Calculations on antisite Sb on the Ni sublattice in AgNiSbS3 (P2_12_12_1) (in the growth that favours it most) with r2SCAN with HSE06 band edges (remark: further charges may be stable) yield a formation energy with the Fermi level at midgap of 0.55 eV.
With DFT (r2SCAN), we obtain for the (001) surface of ErZrSb (I4/mmm) (ending in Er over Sb) a surface energy per unit area of 0.90 J m-2.
Calculations on a dilute Fe impurity in hexagonal Mn3Sn with DFT (r2SCAN) (remark: it replaces Mn; with a chemical potential of 0.0 eV for the replaced atom) yield a solution enthalpy referenced to the pure solute element of 0.21 eV.
Calculations on a vacant Bi site in CaBiO3 (P2_1/c) (site 2a at 0 0 0, in equilibrium with the phases into which the crystal would decompose) with r2SCAN with HSE06 band edges (remark: further charges may be stable; The perfect crystal gains by a distortion that a defect or a carrier set off in another calculation, so it is probably unstable at 0 K, and these numbers are for the undistorted form) yield a formation energy with the Fermi level at midgap of 1.14 eV.
With r2SCAN+U, we obtain for Na2Mn(SO4)2(11-1) surface (C2/c) (top layer Na, then O, O and SO2) a sphere-integrated magnetisation of the outermost manganese atoms of 4.19 Bohr magnetons.
Calculations on a vacant N site next to a Ge substitutional on Si in β-Si3N4 with DFT (r2SCAN) yield a pairing energy (positive means attraction) for (Ge_Si–Vac_N)[+3] formed from Ge_Si[0] + Vac_N[+3] of 0.25 eV, a pairing energy (positive means attraction) for (Ge_Si–Vac_N)[+1] formed from Ge_Si[0] + Vac_N[+1] of 0.96 eV, a pairing energy (positive means attraction) for (Ge_Si–Vac_N)[0] formed from Ge_Si[0] + Vac_N[0] of 1.23 eV, a pairing energy (positive means attraction) for (Ge_Si–Vac_N)[-1] formed from Ge_Si[0] + Vac_N[-1] of 1.29 eV, a pairing energy (positive means attraction) for (Ge_Si–Vac_N)[-2] formed from Ge_Si[0] + Vac_N[-2] of 1.58 eV and a pairing energy (positive means attraction) for (Ge_Si–Vac_N)[-3] formed from Ge_Si[-2] + Vac_N[-1] of 1.21 eV.
Calculations on a vacant Ba site in Ba2Cu2Cd2S5 (C2/m) with hybrid DFT (HSE06) yield a (-1/-2) level relative to the valence band maximum of 0.48 eV and a (-1/-2) level's depth below the conduction band minimum of 1.71 eV.
With hybrid DFT (HSE06), we obtain for AgAlTeS(110) surface (I2_12_12_1) (top layer AgAlTe2, then S, from the bulk band edges) a conduction band minimum below the vacuum level of 4.07 eV.
Calculations on Cr on Sc's site in ScAl7N8 (Cm) with hybrid DFT (HSE06) yield a ZPL for capture of a valence-band hole (initial charge state 0) of 2.84 eV, a lattice reorganization energy λ (h⁺ capture, initial q = 0) of 0.84 eV, a mean phonon energy E_ph for capture of a hole by the 0 charge state of 84 meV, a lower bound on the Huang–Rhys factor S for hole capture in charge state 0 of 10.0, a classical barrier ΔE_b for non-radiative hole capture in the 0 charge state of 1.17 eV and an emission peak energy for radiative hole capture in charge state 0 of 1.99 eV.
With r2SCAN+rVV10 with HSE06 band edges, we obtain for a Sn substitutional on Te in TeSe2 (R-3m) (in the growth that favours it most) (remark: further charges may be stable) a ΔE_f(q = 0) with the Fermi energy at the VBM of 0.01 eV, a ΔE_f(q = -1) with the Fermi energy at the VBM of 0.97 eV and a ΔE_f(q = -2) with the Fermi energy at the VBM of 1.76 eV.
Calculations on the (101) surface of InGa2As3 (Cc) (ending in As over InGa2As, from the bulk band edges) with r2SCAN+rVV10 yield a conduction band minimum below the vacuum level of 4.46 eV.
With r2SCAN+rVV10 with HSE06 band edges, we obtain for a Se substitutional on Te in BiSiTe3 (P-31m) an emission linewidth at 300 K for hole capture by the -2 charge state of 0.31 eV.